Computed values

Crystal & Symmetry & System & Theory & Crystal density [g/cm3] & Average nearest-neighbor distance ⟨d_NN⟩ [Å] & Shortest Se–X distance (X in the first shell) [Å] & Longest Se bond length in the first coordination shell [Å] & Strain perpendicular to the (001) plane [%] \\
\hline
Mo4GaSe8 & F-43m & +1.6% biaxial strain in the (001) plane & DFT-PBEsol & 6.836 & 2.446 & 2.434 & 2.730 & -1.542 \\